At the r2SCAN on HSE06 geometries level, substitutional Cl (ClC) in diamond (carbon) (charge -1, spin 1, about C2v symmetry, nucleus: C with 4 C at 1.53 to 1.55 Å, 2.33 Å from the atom with the most spin, mean of 4 alike) (remark: in a test radical the isotropic part was over 25% off the all-electron value) shows an A_iso(¹³C) of 19.8 MHz and a b(¹³C) (where A∥ = a + 2b) of 1.48 MHz.

According to r2SCAN on HSE06 geometries, the vacancy–C complex (VSi–CSi) in α-quartz silicon(IV) oxide (charge -3, spin 1/2, about C1 symmetry, nucleus: C with 3 O at 1.20 to 1.35 Å, part of the defect, 6.07 Å from the atom with the most spin) (remark: HSE06, which gave the structure, may spread the hole too far; in a test radical the isotropic part was over 25% off the all-electron value) has an A_iso(¹³C) of 0.00 MHz and a b(¹³C) (where A∥ = a + 2b) of 0.06 MHz.